First-principles data

| Formula | Space group | System | Method | Remark | Result |
|---|---|---|---|---|---|
| Cr$_{3}$NNi | P$\bar{4}$m2 | - | DFT-LDA | - | density of states within about 0.4 eV of the Fermi level 1.237 states/eV per atom |
| CdO$_{2}$S$_{12}$Sn$_{4}$Sr$_{4}$Zn | P$\bar{4}$ | - | HSE06 hybrid DFT | - | formation energy -1.32 eV per atom |
| CuPZr$_{3}$ | Cmcm | - | r2SCAN meta-GGA | - | bulk modulus 120 GPa |
| Ba$_{7}$Li$_{2}$O$_{40}$P$_{12}$Sn$_{2}$ | P$\bar{1}$ | - | vdW-DF-cx | doubtful | hole mass (harmonic mean over directions) 8.359 m_e |
| Cl$_{4}$H$_{2}$Si$_{2}$ | P2$_{1}$/c | - | HISS | - | calculated smallest direct gap 6.431 eV |
| C$_{10}$H$_{12}$O$_{8}$ | P$\bar{1}$ | at 4.5 GPa | BLYP+D3 | - | hole mass (harmonic mean over directions) 3.625 m_e |
| PbLa2O4 | Fd-3m | - | r2SCAN meta-GGA | - | volume 19.7 Å³ per atom |
| stannite Cu2HgSiTe4 | I-42m | -2% uniaxial strain along [100] | HSE06 hybrid DFT | - | calculated smallest direct gap 0.857 eV; energy relative to the unstrained cell 1.496 meV/atom; uniaxial stress, positive in tension -0.771 GPa |
| Ag$_{5}$Mg | C2/m | - | r2SCAN meta-GGA | - | density of states within about 0.2 eV of the Fermi level 0.255 states/eV per atom |
| C10H10AgN2S8 | P-1, No. 2 | - | optB88-vdW | - | formation energy -0.01 eV per atom |
| PPt | R$\bar{3}$m | -3% biaxial strain in the (0001) plane | r2SCAN meta-GGA | - | strain normal to the (0001) plane 12.53 % |
| CoFeZr$_{2}$ | P4/mmm | - | DFT-LDA | - | density of states within about 0.2 eV of the Fermi level 0.896 states/eV per atom; mean Fermi velocity 3.156 10⁵ m/s; spin polarisation near the Fermi level 18.29 %; largest spin moment on one atom 0.561 μB |